Calculated properties

| Compound | Case | Functional | avg. d(Mo–O_carboxyl) [Å] | Average Mo–N(amine) bond length [Å] | Average molybdenum–oxo bond length [Å] | d_avg(Mo–OH) [Å] | Mean Mo–O(H2O) bond length [Å] | H-bond count with outer waters (solute as donor) |
|---|---|---|---|---|---|---|---|---|
| aqueous [MoO₂(C₂H₄NO₂)(OH)(H₂O)] complex | octahedral, singlet, ligand bound by 1 amine N and 1 carboxyl O; ligand, in any protonation state: glycinate | B3LYP-D4/C-PCM with 12 explicit outer waters | 2.082 | 2.337 | 1.712 | 1.872 | 2.309 | 3 |